First-principles data

With HSE06 hybrid DFT, we obtain for Ni3Ag6In2 [C2/m] a formation enthalpy of 0.10 eV/atom.
Calculations on CaRuFeGe2 [I-4m2] with MS-B86bl yield a formation enthalpy of -0.42 eV/atom.